DFT results

compound & space group & functional & average volume per atom [Å³ per atom] \\
\hline
La$_{2}$Y$_{5}$Ac$_{4}$ScO$_{18}$ & P2$_{1}$/c & r2SCAN & 15.4 \\
Li$_{3}$SnSb$_{3}$Te$_{6}$Se & R3 & r2SCAN & 29.0 \\
TaNbO$_{4}$ (tantalum niobium oxide) & Cmmm & r2SCAN & 11.8 \\
Ti$_{4}$N$_{3}$ (titanium nitride) & C2/m & r2SCAN & 10.8 \\
BaAgSeF & P4/nmm & r2SCAN & 22.5 \\
SmAcBe$_{2}$O$_{5}$ (samarium actinium beryllium oxide) & P2$_{1}$/c & r2SCAN & 11.6 \\
La$_{2}$HfTiO$_{4}$N$_{2}$ & P2$_{1}$ & r2SCAN & 13.1 \\
LiBe$_{3}$Al$_{2}$ intermetallic & P6$_{3}$/mmc & PBEsol & 11.4 \\
BiGeSe$_{3}$ & R3m & r²SCAN+rVV10 & 25.4 \\
Ga$_{4}$Si$_{2}$As$_{2}$TeSe$_{3}$ & P3m1 & vdW-DF3-opt2 & 25.0 \\
Cu$_{3}$S$_{4}$ (copper sulfide) & Fd$\bar{3}$m & r2SCAN & 16.4 \\
Sn$_{2}$Ge (tin germanide) & P4$_{3}$2$_{1}$2 & r2SCAN & 27.7 \\